First-principles data

According to DFT (r2SCAN), the Nb(Ta) defect (site 3 of 3) in trigonal Hf₂N₆Ta₃Zr (P3m1) (doped with 8.33% niobium) has a density of states within about 0.4 eV of the Fermi level of 0.289 states/eV per atom.
At the DFT-PBEsol level, the rhombohedral N₂RuZr(11-20) surface (R-3m) (6.6-Å-thick slab) (remark: doubtful: it includes the strain energy of another functional's geometry) shows a surface energy of 2.9 J/m2.